Simulation summary

Within HSE06 hybrid DFT, Fe3GaSi2 (P6/mmm) (ε_biax = -0.8% in the (0001) plane) is found to have a calculated band gap of 0.00 eV.
Al2NP (R3m) (ε_biax = -1.2% in the (0001) plane) was studied in SCAN+rVV10, where its calculated band gap equals 0.00 eV.
Within r²SCAN+rVV10, AgZn2InO4 (I-42m) (remark: doubtful: the gap is so narrow that the bands may be crossed or inverted) is found to have a calculated band gap of 0.03 eV.
Within LDA (VWN), Ti4MoPd3 (P4/mmm) is found to have a calculated band gap of 0.00 eV.
Ru5Ni (P-6m2) (+1.2% uniaxial strain along [1-100]) was studied in HSE06 hybrid DFT, where its calculated band gap equals 0.00 eV.
GeTeI (P-1) was studied in HSE12s, where its calculated band gap equals 0.62 eV.
Within HSE06 hybrid DFT, HfNiBi (F-43m) (+3% biaxial strain in the (110) plane) is found to have a calculated band gap of 0.00 eV.
Within AM05, BaCaCu2P2 (P-3m1) is found to have a calculated band gap of 0.00 eV.
TiCuAl2 (I-4m2) was studied in HSE06 hybrid DFT, where its calculated band gap equals 0.00 eV.
Within MGGAC, zirconium nitride bromide (P4/nmm) is found to have a calculated band gap of 2.80 eV.
Within HSE06 hybrid DFT, Mg5CdZn4Sn2 (I4/mmm) (+2.4% biaxial strain in the (001) plane) is found to have a calculated band gap of 0.00 eV.
Within PBEsol+DMFT, WTi2Si6 (C222) (using the WMo2Si6 cell parameters) is found to have a calculated band gap of 0.00 eV.